Calculated properties

Calculations on the (001) surface of HfGeO4 in I41/a (5.2 Å film) with SevenNet-0 (machine-learned potential) yield a surface energy per unit area of 0.87 J/m2. With DFT (PBEsol), we obtain for the (100) surface of PbSnOF2 in Pmmn (15.9 Å film) a surface energy per unit area of 0.29 J/m2. With rSCAN, we obtain for the AgAuSSe(11-20) surface in R3m, rhombohedral (film 6.0 angstroms in thickness) (remark: doubtful: it includes the strain energy of another functional's geometry) a surface energy per unit area of 0.12 J/m2. Calculations on the ordered In0.6Ga0.4Sb(100) surface in C2, monoclinic (film 15.1 angstroms in thickness) with DFT (PBE) (remark: doubtful: it includes the strain energy of another functional's geometry) yield a surface energy per unit area of 0.50 J/m2. With DFT (PBEsol), we obtain for the In2Al5(100) surface in C2/m, monoclinic (film 13.4 angstroms in thickness) (remark: doubtful: it includes the strain energy of another functional's geometry) a surface energy per unit area of 0.89 J/m2. Calculations on the (100) surface of TaNO in C2/m (12.4 Å film) with DFT (LDA) (remark: doubtful: it includes the strain energy of another functional's geometry) yield a surface energy per unit area of 1.21 J/m2. With DFT (PBE), we obtain for the layered hexagonal aluminium nitride(11-20) surface (film 9.9 angstroms in thickness) (remark: doubtful: it includes the strain energy of another functional's geometry) a surface energy per unit area of 2.01 J/m2. Calculations on the B2 TiFe(110) surface (film 4.1 angstroms in thickness) with EAM (force field) yield a surface energy per unit area of 1.80 J/m2. With PBE+D3, we obtain for the ordered In0.8Ga0.2P0.6As0.4(11-20) surface in R3m, rhombohedral (film 4.2 angstroms in thickness) (remark: doubtful: it includes the strain energy of another functional's geometry) a surface energy per unit area of 0.56 J/m2. Calculations on the (100) surface of Pb2SSe in P4/nmm (4.3 Å film) with DFT (r2SCAN) (remark: doubtful: it includes the strain energy of another functional's geometry) yield a surface energy per unit area of 0.22 J/m2. With r2SCAN+rVV10, we obtain for the NiNbO4(001) surface in P2/c, monoclinic (film 9.9 angstroms in thickness) (remark: doubtful: it includes the strain energy of another functional's geometry) a surface energy per unit area of 1.44 J/m2. With DFT (PBEsol), we obtain for the RbBSe3(001) surface in P21/c, monoclinic (film 11.9 angstroms in thickness) a surface energy per unit area of 0.34 J/m2. With PET-OMat-S (machine-learned potential), we obtain for the ordered Cd0.2Hg0.2Zn0.6S(11-20) surface in R3m, rhombohedral (film 7.8 angstroms in thickness) a surface energy per unit area of 0.26 J/m2. Calculations on the Zr4CAs4(100) surface in I4/mmm, tetragonal (film 9.3 angstroms in thickness) with SevenNet-0 (machine-learned potential) yield a surface energy per unit area of 0.63 J/m2. With DFT (PBEsol), we obtain for the MoCo2B4(001) surface in Immm, orthorhombic (film 6.2 angstroms in thickness) (remark: doubtful: it includes the strain energy of another functional's geometry) a surface energy per unit area of 2.72 J/m2. With DFT (r2SCAN), we obtain for the (11-20) surface of Sn4PbS3Te2 in R3m (8.6 Å film) (remark: doubtful: it includes the strain energy of another functional's geometry) a surface energy per unit area of 0.14 J/m2. Calculations on the Cs2ZrPAs(010) surface in Immm, orthorhombic (film 10.7 angstroms in thickness) with r2SCAN+SOC (remark: doubtful: it includes the strain energy of another functional's geometry) yield a surface energy per unit area of 0.26 J/m2. Experimentally, SiC (hexagonal, P63mc) has a mean surface energy of 3 J/m². With DFT (LDA), we obtain for the carborundum(10-10) surface in P63/mmc, hexagonal (film 12.4 angstroms in thickness) (remark: doubtful: it includes the strain energy of another functional's geometry) a surface energy per unit area of 3.45 J/m2. With PET-OMat-S (machine-learned potential), we obtain for the Heusler MnNi2Si(110) surface (film 6.0 angstroms in thickness) a surface energy per unit area of 1.52 J/m2. Experimentally, Co (β (HCP), P63/mmc) has a mean surface energy of 2.1 J/m². Calculations on the (10-10) surface of hcp Co in P63/mmc (13.0 Å film) with MEAM (force field) yield a surface energy per unit area of 2.12 J/m2. Calculations on the ordered Sb2Se1.5Te1.5(010) surface in C2/m, monoclinic (film 8.3 angstroms in thickness) with WC (remark: doubtful: it includes the strain energy of another functional's geometry) yield a surface energy per unit area of 0.50 J/m2. Calculations on the fluorite-type cobalt disilicide(111) surface (film 12.4 angstroms in thickness) with DFT (PBEsol) (remark: doubtful: it includes the strain energy of another functional's geometry) yield a surface energy per unit area of 1.74 J/m2. With SevenNet-0 (machine-learned potential), we obtain for the NbW(010) surface in Cmmm, orthorhombic (film 11.4 angstroms in thickness) a surface energy per unit area of 2.69 J/m2. With DFT (PBE), we obtain for the (10-10) surface of NiAu in R-3m (4.9 Å film) a surface energy per unit area of 1.03 J/m2.